DFT results

Na5Hf2F13 (C2/m), holes by r2SCAN with spin–orbit coupling (remark: The holes are so heavy that they may hop rather than move in bands, which the calculation assumes) → Seebeck coefficient at 600 K (doping 1e+18 per cm³) 826 μV/K, Seebeck coefficient at 600 K (doping 1e+19 per cm³) 628 μV/K, Seebeck coefficient at 600 K (doping 1e+20 per cm³) 429 μV/K, Seebeck coefficient at 600 K (doping 1e+21 per cm³) 228 μV/K